First-principles data

r2SCAN+rVV10 run on Cs2S2 (Immm) finished: formation energy from the elements = -1.15 eV per atom
r2SCAN+rVV10 run on Nb2OTe2 (C2/m, No. 12) (remark: the magnetic order is undecided) finished: net spin moment = 0.01 μ_B/atom
r2SCAN run on Li4Ba2Fe2Al2As5P (Pmm2, No. 25) finished: average volume per atom = 20.2 Å^3/atom
HSE06 run on Mg2MnWN4 (P63/mmc, No. 194) finished: average volume per atom = 9.3 Å^3/atom
r2SCAN run on pyrochlore Ca2Ru2O7 finished: m_net per magnetic atom (spins free to rotate) = 0.00 μ_B
r2SCAN run on SrCr3Ga5 (P4/nmm) finished: theoretical density = 6.18 g/cm³, energy relative to competing phases = 44 meV atom⁻¹, cohesive energy of the solid = 3.19 eV per atom, DOS(EF) = 0.22 per eV per atom
r2SCAN+U run on LaV3O6 (P21/c, No. 14) finished: highest magnetic moment on any atom = 1.54 μ_B, Js = 0.00 T, ferromagnetic stabilization energy relative to the lowest competing magnetic order = -9 meV per magnetic atom
r2SCAN+rVV10 run on Ag2TaXeF11 (Cm, No. 8) finished: highest magnetic moment on any atom = 0.31 μ_B, Js = 0.00 T, ferromagnetic stabilization energy relative to the lowest competing magnetic order = -13 meV per magnetic atom
the RPA on the spins' coupling (on r2SCAN+U's orbitals) run on La4MgMo2O12 (P-1, No. 2) finished: E_AFM − EFM (RPA) = -3 meV per magnetic atom
r2SCAN run on WSi (P4/nmm, No. 129) finished: average volume per atom = 14.0 Å^3/atom
PBEsol run on CoPd5Pb2Bi2Se4 (C2) finished: bulk modulus = 63 GPa
r2SCAN run on ZnHfF6 (I4/m), no spin finished: calculated energy gap = 5.13 eV
r2SCAN+rVV10 run on Ga2TaSe5 (P63/mmc) (remark: the magnetic order is undecided) finished: highest magnetic moment on any atom = 0.15 μ_B, Js = 0.02 T, abs(P(EF)) = 23 %, ferromagnetic stabilization energy relative to the lowest competing magnetic order = 1 meV per magnetic atom
r2SCAN run on Cs3PdO2 (P42/mnm, No. 136) finished: calculated energy gap = 0.12 eV
HSE06 run on Rb2LiSc3S6 (P-3m1) finished: calculated energy gap = 2.68 eV
r2SCAN+rVV10 run on CaYTe2 (P63/mmc) (remark: the crystal is unstable) finished: energy of decomposition releasing solid tellurium = 2.35 eV per Te atom